Computed values

compound; functional; result
S-segregated Σ5(310) GB of Mo (2-fold cell, interstitial position 1); PET-MAD (a learned potential); "segregation energy per defect -2.66 eV; excess free volume 0.505 Å"
O* on the W(110)-supported V monolayer; HSE06 (our DFT code); "O chemisorption energy at 1/4 ML -5.90 eV; differential Ead of O (θ from 1/4 to 1/2 ML) -4.86 eV; differential O adsorption energy from 1/2 to 1 ML -3.92 eV; ΔΦ at 1/4 ML -0.18 eV"
a Σ11(113) grain boundary in Ir with Si in hole 1; DFT (r2SCAN); "segregation energy per defect -0.718 eV; excess free volume 1.06 Å; specific grain boundary resistance 0.7485 fΩ m²"
S substituting for Si in atomic layer 1 of the interface between amorphous Ti0.33Si0.67 and Si (site 2, coordinated by 1 Ti and 4 Si, sample 3); PET-MAD (a learned potential, unrelaxed); segregation energy ΔE_seg vs. bulk -1.26 eV
P for Si in plane 4 (site 1, with 2 Ge and 2 Si as neighbours) at a contact of amorphous Ti0.62(Si,Ge)0.38 on Si0.5Ge0.5, sample 1; r²SCAN (VASP, unrelaxed, k points: 4); "segregation energy ΔE_seg vs. bulk -0.504 eV; electron injection barrier shift -0.752 eV"
F3Si–OH bond insertion by AlH; OrbMol (a learned potential, on PBE0 structures); "BE of the complex 12.74 kJ/mol; insertion barrier height 53.47 kJ/mol; energy of reaction -111.40 kJ/mol"
Ge hopping along S(for O)-Si⁴⁺-S(for O) in amorphous SiO2, model E (around 31: Si-O-Si 120° and 120°); PET-MAD (a learned potential); "formation energy referenced to the atom in crystalline Si 2.34 eV; migration barrier Em 1.30 eV"
Si²⁺–O–Si³⁺ diffusion path of Bi across interfacial bridge #30 (171° angle at O) in Si(001)/SiO2 with interface roughness and +6.0% applied strain; PET-MAD (a learned potential); "energy after the jump minus energy before 0.102 eV; migration barrier Em 1.16 eV"